DFT results

With HSE06 ΔSCF on r2SCAN geometries, we obtain for a Zn atom (neighbours O at 1.94, 1.97 and 2.09 Å; H at 1.67 Å; nearest metal Zn at 2.63 Å; 1.67 Å from the defect) at an O vacancy holding one H (charge +1; as H on metal; the missing O was bonded to 1 In and 2 Zn; nearest metals Zn at 1.8 Å, Zn at 1.9 Å, In at 2.8 Å, Zn at 2.8 Å and Zn at 3.3 Å) in amorphous phase of In-Ga-Zn-O with 1:1:2 cation stoichiometry (remark: not checked against measurements; a learned potential made the glass; without the cell's charged background, about 0.2 eV higher per unit of positive charge) a Zn 2p core-level binding energy shift relative to the Zn average in the defect-free film of 0.25 eV. With r2SCAN ΔSCF, we obtain for a Zn atom (neighbours O at 1.97, 2.00 and 2.01 Å; H at 1.72 Å; nearest metal Zn at 2.77 Å; 1.72 Å from the defect) at interstitial H (charge -1; as H on metal; nearest metals Zn at 1.7 Å, Zn at 1.8 Å, Ga at 3.0 Å, Ga at 3.0 Å and Zn at 3.2 Å) in amorphous-phase InGaZnO4 (remark: not checked against measurements; a learned potential made the glass; usually not the lowest form at this charge; without the cell's charged background, about 0.2 eV higher per unit of positive charge) a Zn 2p core-level binding energy shift relative to the Zn average in the defect-free film of -0.01 eV. With r2SCAN ΔSCF, we obtain for a Zn atom (with a share of the trapped electrons; neighbours O at 2.00, 2.03 and 2.24 Å; nearest metal Zn at 2.64 Å; 1.71 Å from the defect) at an O vacancy (charge 0; the missing O was bonded to 1 In and 3 Zn; nearest metals Zn at 1.5 Å, Zn at 1.7 Å, Zn at 1.7 Å, Zn at 2.7 Å and In at 3.0 Å) in amorphous In-Zn-O with In:Zn = 1:1 (remark: not checked against measurements; a learned potential made the glass; it may ionize in a larger cell; includes a lasting rearrangement of the glass) a Zn 2p core-level binding energy shift relative to the Zn average in the defect-free film of -0.09 eV. With PBEsol ΔSCF on r2SCAN geometries, we obtain for the Cu_Zn–V_O pair in wurtzite zinc(II) oxide (No. 186) (charge -1, atom: Zn with 4 O at 1.95 to 1.99 Å, 3.2 Å from the defect) (remark: such values missed their lab check, which had only other elements) a Zn 2p core-level shift relative to the perfect crystal of -0.46 eV. Calculations on a Zn atom (neighbours O at 1.97, 2.02 and 2.07 Å; H at 1.61 Å; nearest metal Zn at 2.90 Å; 1.61 Å from the defect) at interstitial H (charge -1; as H on metal; nearest metals Zn at 1.6 Å, Zn at 1.9 Å, In at 2.9 Å, Zn at 3.0 Å and Zn at 3.0 Å) in amorphous In-Zn-O with In:Zn = 1:3 with r2SCAN ΔSCF (remark: not checked against measurements; a learned potential made the glass; usually not the lowest form at this charge; without the cell's charged background, about 0.2 eV higher per unit of positive charge) yield a Zn 2p core-level binding energy shift relative to the Zn average in the defect-free film of 0.31 eV. With r2SCAN ΔSCF, we obtain for a Zn atom (neighbours O at 1.90, 1.91, 1.92 and 2.11 Å; nearest metal Zn at 2.89 Å) in amorphous phase of In-Ga-Zn-O with 2:1:1 cation stoichiometry (pristine, quenched model 7) (remark: not checked against measurements; a learned potential made the glass) a Zn 2p core-level binding energy shift relative to the Zn average in the defect-free film of -0.20 eV. With HSE06 ΔSCF on r2SCAN geometries, we obtain for a Zn atom (neighbours O at 1.94, 1.94, 1.96 and 2.04 Å; nearest metal Zn at 2.97 Å) in amorphous phase of In-Ga-Zn-O with 5:1:3 cation stoichiometry (pristine, quenched model 2) (remark: not checked against measurements; a learned potential made the glass) a Zn 2p core-level binding energy shift relative to the Zn average in the defect-free film of -0.18 eV. With LAK ΔSCF on r2SCAN geometries, we obtain for a Zn atom (neighbours O at 1.90, 1.97 and 2.02 Å; H at 1.72 Å; nearest metal Zn at 2.75 Å; 1.72 Å from the defect) at an O vacancy holding one H (charge -1; as H on metal; the missing O was bonded to 1 In and 2 Zn; nearest metals Zn at 1.8 Å, Zn at 2.0 Å, In at 2.2 Å, In at 3.2 Å and Zn at 3.3 Å) in amorphous In-Zn-O with In:Zn = 1:2 (remark: not checked against measurements; a learned potential made the glass; it may ionize in a larger cell; metals trap two of the electrons, and in HSE06 such forms are almost never as stable as charge +1; without the cell's charged background, about 0.2 eV higher per unit of positive charge) a Zn 2p core-level binding energy shift relative to the Zn average in the defect-free film of 0.19 eV. Calculations on a Zn atom (with a share of the trapped electrons; neighbours O at 1.94, 2.03 and 2.20 Å; nearest metal Ga at 2.57 Å; 1.75 Å from the defect) at an O vacancy (charge 0; the missing O was bonded to 2 Ga and 2 Zn; nearest metals Zn at 1.7 Å, Ga at 1.8 Å, Ga at 1.8 Å, Zn at 2.6 Å and Zn at 3.1 Å) in amorphous Ga-Zn-O with Ga:Zn = 1:1 with HSE06 ΔSCF on r2SCAN geometries (remark: not checked against measurements; a learned potential made the glass) yield a Zn 2p core-level binding energy shift relative to the Zn average in the defect-free film of 0.38 eV. With r2SCAN ΔSCF on HSE06 geometries, we obtain for a Zn atom (bonded to 4 O at 1.92 to 2.00 Å; 2.4 Å from the defect's centre; 0.4 Å into the amorphous InGaZnO4 from the interface) at an O vacancy with added 2 H (charge +2; 1.0 Å into the amorphous SiO2 from the interface) in a stack of amorphous InGaZnO4 capped with amorphous SiO2 (remark: atoms' shifts narrowly missed their lab check; one small model of the interface; includes a wider rearrangement of the stack) a XPS binding-energy shift of Zn 2p from the same atom's defect-free value of 0.60 eV.